We ran DFT (r2SCAN) on an O atom (bonded to 3 In; 3.83 Å from the defect) at interstitial H (charge -1; as H on metal; nearest metals In at 1.9 Å, In at 2.0 Å, Ga at 3.2 Å, Ga at 3.3 Å and In at 3.3 Å) in amorphous In-Ga-Zn oxide (In:Ga:Zn = 2:1:1) (remark: such values missed their lab check; a learned potential made the glass; usually not the lowest form at this charge) and found that its C_Q(¹⁷O) is 3.30 MHz and its η_Q is 0.33.
When an O atom (bonded to 2 In, 1 Ga and 1 Zn; 3.70 Å from the defect) at interstitial H (charge +1; as a hydroxyl; nearest metals Ga at 2.3 Å, Ga at 2.7 Å, Zn at 2.7 Å, In at 2.8 Å and Zn at 3.0 Å) in amorphous InGaZnO4 quenched at 270 K/ps is calculated with DFT (r2SCAN) (remark: such values missed their lab check; a learned potential made the glass), the C_Q(¹⁷O) is -1.53 MHz and the η_Q is 0.63.
When an O atom (bonded to 1 In and 2 Zn at 1.91 to 2.08 Å) in amorphous In-Ga-Zn oxide (In:Ga:Zn = 5:1:6) (defect-free, quenched sample 2) is calculated with HSE06 on r²SCAN geometries (remark: such values missed their lab check; a learned potential made the glass), the C_Q(¹⁷O) is -3.38 MHz.
We ran HSE06 on r²SCAN geometries on an O atom (bonded to 4 In; 3.47 Å from the defect) at an O vacancy holding one H (charge +1; as H on metal; the missing O was bonded to 2 In and 1 Ga; nearest metals In at 1.9 Å, In at 2.1 Å, Ga at 2.6 Å, Ga at 3.1 Å and Ga at 3.3 Å) in amorphous In-Ga-O with In:Ga = 2:1 (remark: such values missed their lab check; a learned potential made the glass) and found that its C_Q(¹⁷O) is 1.81 MHz.
We ran LAK on r²SCAN geometries on an O atom (bonded to 2 In and 2 Zn; 3.84 Å from the defect) at an O vacancy holding one H (charge -1; as H on metal; the missing O was bonded to 2 In and 1 Zn; nearest metals In at 1.7 Å, In at 2.1 Å, Zn at 2.1 Å, In at 3.4 Å and In at 3.5 Å) in a-InGaZnO (In:Ga:Zn = 4:2:3) (remark: such values missed their lab check; a learned potential made the glass; metals trap two of the electrons, and in HSE06 such forms are almost never as stable as charge +1) and found that its C_Q(¹⁷O) is 1.70 MHz.
When an O atom (bonded to 1 Ga and 3 Zn; 3.14 Å from the defect) at an O vacancy (charge 0; the missing O was bonded to 2 Ga and 2 Zn; nearest metals Ga at 1.6 Å, Ga at 1.7 Å, Zn at 2.6 Å, Zn at 2.8 Å and Zn at 3.3 Å) in amorphous Ga-Zn-O with Ga:Zn = 1:2 is calculated with DFT (r2SCAN) (remark: such values missed their lab check; a learned potential made the glass; includes a lasting rearrangement of the glass), the C_Q(¹⁷O) is 3.09 MHz and the η_Q is 0.38.
We ran HSE06 on r²SCAN geometries on an O atom (bonded to 2 In and 2 Zn; 3.27 Å from the defect) at an O vacancy (charge 0; the missing O was bonded to 2 In and 2 Zn; nearest metals In at 1.5 Å, Zn at 1.9 Å, In at 2.6 Å, Zn at 3.0 Å and Zn at 3.0 Å) in amorphous In-Zn oxide (In:Zn = 1:2) (remark: such values missed their lab check; a learned potential made the glass) and found that its C_Q(¹⁷O) is -3.25 MHz.
When an O atom (bonded to 1 In and 3 Zn; 2.67 Å from the defect) at an O vacancy holding one H (charge +1; as H on metal; the missing O was bonded to 2 In and 2 Zn; nearest metals In at 1.9 Å, Zn at 1.9 Å, In at 2.4 Å, Zn at 2.4 Å and Zn at 3.7 Å) in a-InGaZnO (In:Ga:Zn = 2:1:3) is calculated with HSE06 on r²SCAN geometries (remark: such values missed their lab check; a learned potential made the glass), the C_Q(¹⁷O) is -1.97 MHz.
When an O atom (bonded to 1 In, 1 Ga and 1 Zn; 3.56 Å from the defect) at an O vacancy holding one H (charge +1; as H on metal; the missing O was bonded to 2 Ga and 1 Zn; nearest metals Ga at 2.0 Å, Ga at 2.0 Å, Zn at 2.9 Å, Ga at 3.2 Å and Ga at 3.3 Å) in amorphous In-Ga-Zn oxide (In:Ga:Zn = 1:3:2) is calculated with DFT (r2SCAN) (remark: such values missed their lab check; a learned potential made the glass), the C_Q(¹⁷O) is 4.78 MHz and the η_Q is 0.71.
When an O atom (bonded to 1 In and 2 Ga; 2.71 Å from the defect) at interstitial H (charge -1; as H on metal; nearest metals Ga at 1.6 Å, Zn at 2.5 Å, Ga at 2.7 Å, In at 2.9 Å and In at 3.3 Å) in a-InGaZnO (In:Ga:Zn = 1:4:1) is calculated with DFT (r2SCAN) (remark: such values missed their lab check; a learned potential made the glass; usually not the lowest form at this charge), the C_Q(¹⁷O) is 5.85 MHz and the η_Q is 0.70.
We ran LAK on r²SCAN geometries on an O atom (bonded to 2 In, 1 Ga and 1 Zn; 3.04 Å from the defect) at interstitial H (charge -1; as H on metal; nearest metals Zn at 1.6 Å, Ga at 1.8 Å, In at 3.0 Å, Zn at 3.5 Å and In at 3.5 Å) in a-InGaZnO (In:Ga:Zn = 2:1:2) (remark: such values missed their lab check; a learned potential made the glass; usually not the lowest form at this charge; includes a lasting rearrangement of the glass) and found that its C_Q(¹⁷O) is 3.11 MHz.
We ran DFT (r2SCAN) on an O atom (bonded to 1 In, 2 Ga and 1 Zn; 3.07 Å from the defect) at interstitial H (charge -1; as a hydroxyl; nearest metals Ga at 2.4 Å, In at 2.6 Å, Zn at 2.7 Å, In at 2.7 Å and In at 2.9 Å) in amorphous In-Ga-Zn oxide (In:Ga:Zn = 3:1:2) (remark: such values missed their lab check; a learned potential made the glass; metals trap two of the electrons, and in HSE06 such forms are almost never as stable as charge +1; includes a lasting rearrangement of the glass) and found that its C_Q(¹⁷O) is 2.34 MHz and its η_Q is 0.61.
When an O atom (bonded to 3 In and 1 Zn; 3.57 Å from the defect) at interstitial H (charge +1; as a hydroxyl; nearest metals In at 2.7 Å, Ga at 2.7 Å, In at 2.7 Å, In at 2.8 Å and In at 2.9 Å) in a-InGaZnO (In:Ga:Zn = 4:1:1) is calculated with DFT (r2SCAN) (remark: such values missed their lab check; a learned potential made the glass), the C_Q(¹⁷O) is -1.77 MHz and the η_Q is 0.13.
When an O atom (bonded to 1 In, 1 Ga and 2 Zn; 3.93 Å from the defect) at interstitial H (charge -1; as H on metal; nearest metals Zn at 1.6 Å, In at 2.3 Å, In at 2.6 Å, Ga at 3.4 Å and In at 3.6 Å) in a-InGaZnO (In:Ga:Zn = 2:2:1) is calculated with LAK on r²SCAN geometries (remark: such values missed their lab check; a learned potential made the glass; usually not the lowest form at this charge), the C_Q(¹⁷O) is -3.49 MHz.
When an O atom (bonded to 1 In and 2 Ga; to 1 In, 2 Ga and 1 Zn without the defect; 3.45 Å from the defect) at interstitial H (charge +1; as a hydroxyl; nearest metals Zn at 2.3 Å, Ga at 2.5 Å, In at 2.7 Å, Zn at 2.8 Å and Ga at 3.0 Å) in a-InGaZnO (In:Ga:Zn = 1:2:1) is calculated with LAK on r²SCAN geometries (remark: such values missed their lab check; a learned potential made the glass; includes a lasting rearrangement of the glass), the C_Q(¹⁷O) is 6.11 MHz.
We ran DFT (r2SCAN) on an O atom (bonded to 1 In, 1 Ga and 1 Zn; 3.11 Å from the defect) at an O vacancy (charge 0; the missing O was bonded to 2 In and 2 Zn; nearest metals Zn at 1.7 Å, In at 2.2 Å, In at 2.6 Å, Zn at 3.0 Å and Ga at 3.1 Å) in a-InGaZnO (In:Ga:Zn = 1:1:2) (remark: such values missed their lab check; a learned potential made the glass) and found that its C_Q(¹⁷O) is 3.89 MHz and its η_Q is 0.83.
We ran HSE06 on r²SCAN geometries on an O atom (bonded to 2 In and 1 Zn; to 3 In and 1 Zn without the defect; 3.61 Å from the defect) at interstitial H (charge +1; as a hydroxyl; nearest metals In at 2.6 Å, In at 2.7 Å, Zn at 2.9 Å, In at 2.9 Å and In at 3.1 Å) in a-InGaZnO (In:Ga:Zn = 3:1:1) (remark: such values missed their lab check; a learned potential made the glass) and found that its C_Q(¹⁷O) is 2.92 MHz.
We ran DFT (r2SCAN) on an O atom (bonded to 2 In and 1 Ga; 3.41 Å from the defect) at an O vacancy (charge 0; the missing O was bonded to 2 In and 1 Ga; nearest metals Ga at 1.6 Å, In at 2.0 Å, In at 2.6 Å, In at 2.9 Å and In at 3.7 Å) in amorphous In-Ga-O with In:Ga = 3:1 (remark: such values missed their lab check; a learned potential made the glass) and found that its C_Q(¹⁷O) is 6.06 MHz and its η_Q is 0.42.
When an O atom (bonded to 3 Ga; 3.90 Å from the defect) at an O vacancy (charge +2; the missing O was bonded to 4 Ga; nearest metals Ga at 1.9 Å, Ga at 2.1 Å, Ga at 2.2 Å, Ga at 2.4 Å and Ga at 3.6 Å) in amorphous Ga-Zn oxide (Ga:Zn = 5:1) is calculated with DFT (r2SCAN) (remark: such values missed their lab check; a learned potential made the glass), the C_Q(¹⁷O) is 5.85 MHz and the η_Q is 0.76.
We ran HSE06 on r²SCAN geometries on an O atom (bonded to 4 In; 3.49 Å from the defect) at interstitial H (charge -1; as H on metal; nearest metals Zn at 1.6 Å, In at 2.1 Å, In at 3.1 Å, In at 3.6 Å and Zn at 3.6 Å) in amorphous In-Zn-O with In:Zn = 2:1 (remark: such values missed their lab check; a learned potential made the glass; usually not the lowest form at this charge; the sign means little, as η is near 1) and found that its C_Q(¹⁷O) is -2.18 MHz.
When an O atom (bonded to 1 In, 2 Ga and 1 Zn; to 1 In and 2 Ga without the defect; 3.03 Å from the defect) at an O vacancy holding two H (charge +2; as one H on metal and a hydroxyl; the missing O was bonded to 2 In and 1 Zn; nearest metals In at 1.9 Å, Zn at 2.3 Å, In at 2.6 Å, Ga at 2.9 Å and Ga at 3.3 Å) in a-InGaZnO (In:Ga:Zn = 3:2:1) is calculated with HSE06 on r²SCAN geometries (remark: such values missed their lab check; a learned potential made the glass), the C_Q(¹⁷O) is 2.81 MHz.
We ran LAK on r²SCAN geometries on an O atom (bonded to 4 In; 3.62 Å from the defect) at interstitial H (charge +1; as a hydroxyl; nearest metals In at 2.5 Å, In at 2.6 Å, In at 2.9 Å, In at 3.1 Å and In at 3.3 Å) in a-In2O3 (remark: such values missed their lab check; a learned potential made the glass; the structure isn't a minimum in HSE06) and found that its C_Q(¹⁷O) is -1.69 MHz.
When an O atom (neighbours Ga at 1.82 Å (which has 4 O), Zn at 1.87 Å (4 O), Zn at 1.90 Å (4 O); 2.68 Å from the defect) at interstitial H (charge -1; as H on metal; nearest metals Zn at 1.6 Å, Zn at 1.6 Å, In at 2.7 Å, Zn at 3.1 Å and Zn at 3.2 Å) in a-InGaZnO (In:Ga:Zn = 1:3:6) is calculated with DFT (r2SCAN) (remark: such values missed their lab check; a learned potential made the glass; usually not the lowest form at this charge; includes a lasting rearrangement of the glass), the C_Q(¹⁷O) is 4.67 MHz and the η_Q is 0.30.
When an O atom (bonded to 2 Ga and 1 Zn; 3.49 Å from the defect) at interstitial H (charge -1; as a hydroxyl; nearest metals Zn at 2.6 Å, Zn at 2.6 Å, Zn at 2.6 Å, Zn at 2.7 Å and Zn at 2.7 Å) in amorphous Ga-Zn-O with Ga:Zn = 2:1 is calculated with HSE06 on r²SCAN geometries (remark: such values missed their lab check; a learned potential made the glass; metals trap two of the electrons, and in HSE06 such forms are almost never as stable as charge +1; includes a lasting rearrangement of the glass; the sign means little, as η is near 1), the C_Q(¹⁷O) is 4.62 MHz.